Calculated properties

Crystal; Symmetry; System; Functional; Calculated energy gap [eV]; measured
Rb₂AuBr (rubidium gold bromide); R-3m, rhombohedral; lattice fixed to that of Rb₂AuCl; DFT (LDA); 2.59; -
anatase TiO₂; I4₁/amd, tetragonal; uniaxial strain ε = +1.5% along [100]; DFT-r2SCAN; 2.47; unstrained TiO2 (anatase, I41/amd): band gap 3.2 eV
Mg₂Zn₂STe₃; Pmm2, orthorhombic; uniaxial strain ε = +1% along [100]; DFT-HSE06; 2.09; -
BaPbCdO₂Cl₂; Cm, monoclinic; lattice fixed to that of SrPbCdO₂Cl₂; DFT-HSE06; 3.91; -
ZnSbO₂I; P2₁/m, monoclinic; -; DFT-PBEsol; 2.07; -
MgTiRuIr; F-43m; -2% biaxial strain in the (111) plane; DFT-PBEsol; 0.00; -
intermetallic Zr₂Ir₃Al₂; R-3m, rhombohedral; -; vdW-DF-C09; 0.00; -
Cu₂SiTe₃; Cmc2₁, orthorhombic; -; HISS+SOC; 0.78; -
Cd3Zn4Te7; R3m; -; DFT-r2SCAN; 1.26; -
Au₅Si (gold silicide); P-62m, hexagonal; -; MN12-SX; 0.00; -
Ga₂InNAs₂; Cm, monoclinic; -; AM05; 0.00; -
intermetallic Ca₂Mg₃Au; R-3m, rhombohedral; -; HSE12s; 0.00; -